First-principles data

When InGaAs$_{2}$ (Amm2) is calculated with optPBE-vdW, the average DOS within approximately ±0.4 eV of the Fermi level is 0.338 states/eV per atom. We ran r2SCAN-L on a neutral palladium monovacancy (V$_\text{Pd}$) (next to 2 Co, 6 Ni and 5 Pd) in Co$_{3}$Pd$_{2}$Ni$_{5}$ (Cm) (30-atom simulation cell) and found that its average DOS within approximately ±0.4 eV of the Fermi level is 1.229 states/eV per atom, its spin polarization near the Fermi level is -73.26 %, its net spin magnetic moment per cell is 27.92 μB and its largest local spin magnetic moment μ$_{spin}$ is 1.945 μB. We ran HSE06 on a neutral B interstitial in WPdNi2Ge2 (P4mm) (24-atom cell) and found that its average DOS within approximately ±0.4 eV of the Fermi level is 0.386 states/eV per atom. We ran vdW-DF3-opt1 on Pt$_{2}$In$_{3}$ (P-3m1) and found that its average DOS within approximately ±0.4 eV of the Fermi level is 0.251 states/eV per atom. We ran HSE06 on a lithium dopant on a gold site (Li$_\text{Au}$) (11-fold site) in MgAu$_{7}$Al$_{2}$ (Fmmm) (1 out of 21) and found that its average DOS within approximately ±0.4 eV of the Fermi level is 0.251 states/eV per atom. We ran HISS on 9R-barium ruthenate and found that its average DOS within approximately ±0.4 eV of the Fermi level is 0.281 states/eV per atom. When MgIrP (P21/c) is calculated with PBEsol, the average DOS within approximately ±0.4 eV of the Fermi level is 0.220 states/eV per atom. When ScAg$_{5}$ (P4/mmm) is calculated with r2SCAN-L, the average DOS within approximately ±0.4 eV of the Fermi level is 0.447 states/eV per atom.